Simulation summary

| Crystal | System | Theory | Remark | Overall free-energy barrier ΔG‡ (25 °C, largest climb from the reactants or any earlier minimum) [kJ mol⁻¹] | Common logarithm of the transition-state theory (TST) rate per bond per second in 1 molar etchant at 25 °C |
|---|---|---|---|---|---|
| OH⁻-induced rupture of the Si–C bond of Si(OH)3-CH2SiH3 (a molecular model of SiC or SiCO) in aqueous media | associative attack at 1 molar etchant, with 2 more water molecules included explicitly | r2SCAN-D4/SMD//B3LYP-D4 | this method missed its lab check | 97.5 | -4.3 |
| OH⁻-induced Si–Si bond breaking in water at a Si(OH)-Si vertex of the H-passivated Si10 cage mimicking Si(111) | adduct-free direct pathway, 1 M etchant, 3 added explicit waters | PBE0-D3(BJ)/SMD//B3LYP-D4 | this method missed its lab check; a lower path may exist | 88.2 | -2.7 |